r2SCAN on HSE06 geometries gives the Mn_Ga–V_N center in alpha-GaN (charge +2, spin 3/2, about Cs symmetry, nucleus: Ga with 3 N at 1.89 Å, 3.45 Å from the atom with the most spin) (remark: may be spin-contaminated) a CQ(⁶⁹Ga) of 85.8 MHz and an integrated spin magnetization in the atom's Voronoi volume of -0.120 electrons.